{"compound": "Rb2MgCdF6", "space_group": "P4/mmm", "system": "Bi substituting for Cd, 1 in 4", "method": "DFT (r2SCAN)", "substitutional energy [eV]": 3.6}
{"compound": "monoclinic As2STe2", "space_group": "C2/m", "method": "r2SCAN+D3(BJ)", "theoretical band gap Eg [eV]": 0.8}
{"compound": "cubic Co3Cr (111) surface", "space_group": "Pm-3m", "system": "8.0 Å film", "method": "DFT (PBEsol)", "remark": "doubtful", "average nearest-neighbor distance [Å]": 2.353, "vertical distance between the film's topmost and bottommost nuclei [Å]": 5.936, "shortest interatomic contact [Å]": 2.327}
{"compound": "orthorhombic GaRu2V2 (010) surface", "space_group": "Cmcm", "system": "10.6 Å film", "method": "HISS", "remark": "doubtful: it includes the strain energy of another functional's geometry", "E_surf [J m-2]": 3.9}
{"compound": "Ni2Cu", "space_group": "C2/c", "system": "(001) surface, 8.1 Å film", "method": "DFT (PBEsol)", "net magnetization [μB/atom]": 0.3}
{"compound": "ScRh4", "space_group": "C2/m", "system": "Lu substituting for Sc, 1 in 6", "method": "AM05", "N(E) within ~0.4 eV of EF [states/eV per atom]": 1.093}
{"compound": "KBiSSe", "space_group": "Cm", "method": "GW (G₀W₀@PBEsol)", "theoretical band gap Eg [eV]": 1.9}
{"compound": "gray As", "space_group": "R-3m", "system": "Pb_As defect, under +2.4% of biaxial strain in the (0001) plane, 12.5% Pb", "method": "rev-vdW-DF2", "lattice parameter a [Å]": 3.907, "mean distance between the dopant and its 3 nearest neighbours [Å]": 2.802, "ΔV_atom/V_atom [%]": 8.601}
{"compound": "Pd13Sn2", "space_group": "P-1", "system": "(010) surface, 11.9 Å film", "method": "DFT (r2SCAN)", "E_surf [J m-2]": 1.6}
{"compound": "rhombohedral MoS2Te2W", "space_group": "R3m", "system": "N_S defect (next to 3 Mo), 1 in 8", "method": "rVV10", "remark": "doubtful: the moment doesn't fit the electron count, so bands are partly filled on this k-mesh", "net magnetic moment of the simulation cell (spin only) [Bohr magnetons]": 0.556, "maximum site-projected spin moment [Bohr magnetons]": 0.084}
{"compound": "hexagonal N4NbTa2V", "space_group": "P-6m2", "system": "O_N defect (next to 3 Ta and 3 V), 1 in 16", "method": "hybrid DFT (HSE06)", "remark": "doubtful: it includes the strain energy of another functional's geometry", "substitutional energy [eV]": -0.8}
{"compound": "cubic AlCoIrMn (110) surface", "space_group": "F-43m", "system": "4.1 Å film", "method": "DFT (r2SCAN)", "remark": "doubtful", "workfunction [eV]": 4.4}
{"compound": "cubic Ca3FeO", "space_group": "Pm-3m", "method": "PET-OMat-S (machine-learned potential)", "cell volume per atom [Å³ per atom]": 23}
{"compound": "monoclinic C2CoLa", "space_group": "Cc", "method": "DFT (PBEsol)", "formation enthalpy [eV/atom]": -0.3}
{"compound": "orthorhombic Ga2InSb3 (110) surface", "space_group": "C222_1", "system": "12.0 Å film", "method": "DFT (PBEsol)", "average nearest-neighbor distance [Å]": 2.802, "vertical distance between the film's topmost and bottommost nuclei [Å]": 11.21, "shortest interatomic contact [Å]": 2.710}
{"compound": "Hf5TiCuTe2", "space_group": "Amm2", "method": "vdW-DF2", "remark": "doubtful: it includes the strain energy of another functional's geometry", "formation enthalpy [eV/atom]": -0.1}
{"compound": "tetragonal Ca4InSb (101) surface", "space_group": "P4/mmm", "system": "17.2 Å film", "method": "MS-PBEl", "N(E) within ~0.2 eV of EF [states/eV per atom]": 0.254}
{"compound": "triclinic CrI3Rb", "space_group": "P-1", "system": "V_Rb⁰ defect, 30-atom cell", "method": "DFT (PBEsol)", "average outward relaxation of the first-neighbor shell around the defect [Å]": 0.046, "displacement d_max of the most displaced host atom [Å]": 0.099}
{"compound": "monoclinic O3ReSr", "space_group": "C2/m", "method": "HSEsol+SOC", "theoretical band gap Eg [eV]": 1.7}
{"compound": "NiAl6", "space_group": "R-3", "method": "r2SCAN+rVV10", "cell volume per atom [Å³ per atom]": 15}
{"compound": "ZnCdHgO3", "space_group": "C2/m", "method": "MACE-MPA-0 (machine-learned potential)", "K0 [GPa]": 104}
{"compound": "Sc3GeTe2", "space_group": "Fddd", "system": "(001) surface, 6.0 Å film", "method": "DFT (r2SCAN)", "average nearest-neighbor distance [Å]": 2.786, "vertical distance between the film's topmost and bottommost nuclei [Å]": 4.236, "shortest interatomic contact [Å]": 2.677}
{"compound": "monoclinic Ga2SSeTe (010) surface", "space_group": "Cc", "system": "10.3 Å film", "method": "sX-LDA", "theoretical band gap Eg [eV]": 1.4}
{"compound": "Rb2RhF6", "space_group": "P-3m1", "system": "(11-20) surface, 5.9 Å film", "method": "hybrid DFT (HSE06)", "ionization potential [eV]": 7.4}
{"compound": "tetragonal AlCo2GaIr2Ti2", "space_group": "P-4m2", "method": "PBEsol+DMFT", "maximum dynamically screened moment of a d shell in the paramagnetic state [Bohr magnetons]": 0.690, "maximum instantaneous local moment of a d shell [Bohr magnetons]": 1.545}
{"compound": "tetragonal InNi5Te", "space_group": "P4/mmm", "system": "Ni_Te⁰ defect, 28-atom cell, from the pure elements", "method": "DFT (PBEsol)", "E_f [eV]": 2.0}
{"compound": "trigonal Ag2F8Ti", "space_group": "P-3m1", "method": "SevenNet-0 (machine-learned potential)", "formation enthalpy [eV/atom]": -2.1}
{"compound": "monoclinic LiO7P2Ti", "space_group": "P2_1", "system": "Si_P defect (site 2 of 2), 1 in 8", "method": "DFT (r2SCAN)", "substitutional energy [eV]": -2.0}
{"compound": "orthorhombic Cu4FeS2Se2", "space_group": "Fmm2", "method": "DFT (PBEsol)", "net magnetization [μB/atom]": 0.4}
{"compound": "monoclinic Ir3Mg2Zn6 (100) surface", "space_group": "C2/m", "system": "8.6 Å film", "method": "hybrid DFT (HSE06)", "remark": "doubtful: it includes the strain energy of another functional's geometry", "E_surf [J m-2]": 1.5}
{"compound": "hexagonal Bi2GaZr6 (10-10) surface", "space_group": "P-62m", "system": "19.9 Å film", "method": "DFT-LDA", "remark": "doubtful: it includes the strain energy of another functional's geometry", "E_surf [J m-2]": 1.6}
{"compound": "tetragonal CuSb2U (100) surface", "space_group": "P4/nmm", "system": "8.6 Å film", "method": "DFT (r2SCAN)", "remark": "doubtful: it includes the strain energy of another functional's geometry", "E_surf [J m-2]": 0.8}